At the GGA-PBEsol level, tetragonal BaAgAl3 in I4mm shows a density of states within about 0.4 eV of the Fermi level of 0.461 states/eV per atom.

According to r2SCAN+D3(BJ), a C substitutional on O (CO) in tetragonal KBaTa2O6 in I4/mmm (1 of 18 replaced) has a density of states within about 0.4 eV of the Fermi level of 0.114 states/eV per atom.

According to HSE06 hybrid DFT, a Mg substitutional on Cu (MgCu) in tetragonal SrCu4As2 in P42/mnm (1 of 16 replaced) has a density of states within about 0.4 eV of the Fermi level of 0.135 states/eV per atom.

At the GGA-PBEsol level, a neutral Sn vacancy in Pd3Sn2S2 in I213 (28-atom cell) (remark: doubtful: this method may have relaxed the cell to another structure than the given one) shows a density of states within about 0.4 eV of the Fermi level of 0.397 states/eV per atom.